Simulation summary

DFT-r2SCAN gives Cr segregant at the O-terminated Cu(111)/α-Al2O3(0001) coincidence interface (most stable site, one solute atom per 0.72 nm², matched at 13:4 surface cells, rotated by 13.9°, Al2O3 strained by -4.2% and -4.2%) (remark: an idealized interface, with no sites tried inside the Al2O3; a lower, rearranged form isn't counted; the host has moments that may be an artifact) a shortest Cr-O distance from the solute of 1.80 Å, a Bader charge of solute Cr of 1.49 e, a Hirshfeld-partitioned magnetic moment of solute Cr of 2.42 μB and a V_Vor(Cr solute) of 10.3 Å3.